Computed values

| crystal | space group | system | theory | density of states N(E) averaged over approximately EF ± 0.4 eV [states/eV per atom] |
|---|---|---|---|---|
| VRu2Ga | Fm-3m | neutral Ru-on-Ga antisite, 32-atom cell | HSEsol | 0.232 |